Computed values

* perovskite SrHfO3 supercell of 8 formula units with 2 Hf replaced by Er and 1 O removed, most stable of the arrangements considered, mechanically free, symmetry Pm, pseudocubic a, b, c from shortest to longest: PBEsol on r²SCAN+rVV10 geometries (remark: not checked against measurements) mean Z*aa(Er) 2.86 e, mean Er BEC along b 4.22 e, mean Born effective charge Z*cc of Er 4.27 e, mean Z*aa(O) -2.61 e, mean O BEC along b -2.66 e, mean Born effective charge Z*cc of O -2.66 e